- chalcopyrite lithium gallium telluride (110) surface, 4.5-Å-thick slab: PBE electron affinity (EA) 3.7 eV
- Ba4I5Cl3 in #6: LDA (remark: doubtful: the cell and its end members may not have kept one structure) enthalpy of mixing ΔH_mix from the Pnma end members BaCl2 and BaI2 5.458 meV atom⁻¹
- WMoN2 in #25, neutral V_Mo, simulation box of 32 atoms: PBE average outward breathing displacement of the defect's nearest neighbours 0.036 Å, max. displacement of host atoms 0.098 Å
- ScAlAs2 (11-20) surface in #166, 3.8-Å-thick slab: PBE electron affinity (EA) 3.9 eV
- Mg3NiF8 in #10, neutral H_i, simulation box of 24 atoms: PBEsol max. displacement of host atoms 0.692 Å
- Pb5SSe2Te2 in #160: PET-MAD-S 1.6 (machine-learned potential) lowest Γ-point phonon frequency excluding acoustic modes (imaginary reported as negative) 26.68 cm⁻¹
- B3 aluminum phosphide, neutral V_P, simulation box of 54 atoms: vdW-DF-C09 (remark: doubtful: the moment doesn't fit the electron count, so bands are partly filled on this k-mesh) net spin magnetization integrated over the cell 0.750 μ_B, maximum local spin moment 0.107 μ_B
- NaPb2ReO6 in #225: PBEsol ⟨ε∞⟩ 7.262, n_avg (long-wavelength limit, mean over directions) 2.695, Δn (ne − no) 0.000
- cesium silver indium chloride double perovskite in #225: PBE calculated largest Eg near the Fermi energy 0.881 eV, calculated energy gap between occupied and unoccupied states 0.881 eV
- MgZn2O3 in #156, Cu_Mg (site 1 of 2), 1 in every 6 substituted: PBE net spin magnetization integrated over the cell 1 μ_B, maximum local spin moment 0.589 μ_B
- Sb2Te3 (antimony telluride), neutral Te_Sb in a sheet, simulation box of 35 atoms: HSE06 calculated largest Eg near the Fermi energy 0.628 eV, calculated energy gap between occupied and unoccupied states 0.000 eV, net spin magnetization integrated over the cell 1 μ_B, maximum local spin moment 0.111 μ_B
- Co (cobalt), (0001) slab, ~8 Å thick, outermost Co replaced by Cu: PBEsol net spin moment 0.8 μB per atom
- ZrSiC2 in #26: PBE (remark: doubtful: the cell and its end members may not have kept one structure) enthalpy of mixing ΔH_mix from the P63mc end members SiC and ZrC 325.6 meV atom⁻¹
- Mg2TiSiO6 in #8, neutral V_Mg (6-fold site), 30-atom supercell, referenced to the pure elements: PBE defect formation energy 7.6 eV
- Ti2NbVO8 in #1, neutral H_i, simulation box of 36 atoms: LDA (remark: doubtful: the moment doesn't fit the electron count, so bands are partly filled on this k-mesh) calculated largest Eg near the Fermi energy 2.518 eV, calculated energy gap between occupied and unoccupied states 0.000 eV
- WMoSTe3 in #26: vdW-DF-C09 (remark: doubtful: it includes the strain energy of another functional's geometry) formation energy from the elements -0.3 eV per atom
- InGaB6Sb8 in Amm2: PBE average volume per atom 21 Å^3/atom
- In2AlP3 in #164: vdW-DF-C09 N(E) within ~0.4 eV of EF 0.410 states/eV per atom
- HfTiO4 (hafnium titanate) in #12, (001) face, 19.5-Å-thick slab: optB88-vdW electron affinity (EA) 5.4 eV
- LiCuO2 (100) surface in #12, 12.5-Å-thick slab: HSEsol (remark: doubtful: the step to a band edge, which was taken from another method's bands, may not hold here) electron affinity (EA) 5.6 eV
- Nb (niobium) in #229, (110) face, 9.3-Å-thick slab: PBEsol (remark: doubtful: it includes the strain energy of another functional's geometry) surface energy σ 2.4 J/m2 [expt.: Nb (Im-3m): mean surface energy = 2.1 J/m² (high temperature, printed temperature unit doubtful)]
- TaNb3N4 in Pmm2: PET-OMAD-S (machine-learned potential) formation energy from the elements -1.4 eV per atom
- hcp Fe in P63/mmc, (0001) surface, 3.8 Å film: LDA (remark: doubtful) N(E) within ~0.2 eV of EF 1.900 states/eV per atom
- PdPtSe2S2 in #2, nanosheet, 2 monolayers: HSE06@PBE calculated minimum direct band gap 2.046 eV
- NiFe in #5, Co_Fe (site 2 of 3), doped with 16.7% cobalt: PBEsol N(E) within ~0.4 eV of EF 1.016 states/eV per atom, spin polarisation in the vicinity of the Fermi level -45.79 %, net spin magnetization integrated over the cell 18.3 μ_B, maximum local spin moment 2.615 μ_B
- HgZnO2 in Cmmm, (110) surface, 18.3 Å film: PBE+D4 electron affinity (EA) 5.7 eV
- AuCuSn2 (11-20) surface in #149, 3.7-Å-thick slab: r²SCAN work function φ 4.5 eV
- Si4C3Ge in #38, neutral V_Si (next to 3 C), 32-atom supercell, referenced to the pure elements: r²SCAN defect formation energy -0.5 eV
- Sn (tin) in #225, (111) face, 11.2-Å-thick slab: PET-OMat-S (machine-learned potential) surface energy σ 0.2 J/m2 [expt.: Sn (I41/amd): mean surface energy = 0.68 J/m² (at the melting point)]
- SrB6 (strontium hexaboride) in #221, (110) face, 11.9-Å-thick slab: PBE+D3(BJ) (remark: doubtful: it includes the strain energy of another functional's geometry) surface energy σ 3.2 J/m2
- Ga2SeS, neutral S-on-Se antisite in a sheet, 48-atom cell, from the pure elements: MACE-MPA-0 (machine-learned potential) defect formation energy -0.1 eV
- Mo2S3Se in #2: PBE+D3(BJ) unit-cell parameter a 3.180 Å, lattice constant b 5.502 Å, unit-cell edge length c 12.65 Å